Calculated properties

Formula, Case, Functional, Remark, Result
reaction Ru(CH2CHCHCH2)(PhEt)* → Ru(PhEt)* + CH2CHCHCH2* on Ru(0001) precovered with 7.5 NH per nm², "1.59 nm² cell, PhEt: ethylbenzene", r2SCAN+rVV10//rev-vdW-DF2, "the same calculation in rev-vdW-DF2 missed its lab check on clean surfaces' barriers; a lower path may have been missed; only an estimate, as no saddle converged", activation energy (Ea) relative to the adsorbed reactant state 1.72 eV; ETS − E(gas-phase reactant) 0.14 eV
formation of 2 O* from surface-bound O2 on the (111) facet of Rh with CO already adsorbed at an areal density of 6.0 nm⁻², lateral cell area: 1.01 nm², optB88-vdW//rev-vdW-DF2, the same calculation in rev-vdW-DF2 missed its lab check on clean surfaces' barriers, "activation energy (Ea) relative to the adsorbed reactant state 0.12 eV; activation energy of the reverse reaction from the separately adsorbed products 2.40 eV; change in apparent activation energy relative to the clean surface, both measured from the gas phase 0.21 eV"